DFT results

## AlGa7N5P3 (P3m1)
DFT (PBEsol) results
N(E) within ~0.4 eV of EF: 0.054 states/eV per atom

## Ta2Al intermetallic (I41/amd), W_Ta (next to 6 Al and 6 Ta), 1/16 substitution
HSE12 results
N(E) within ~0.4 eV of EF: 0.325 states/eV per atom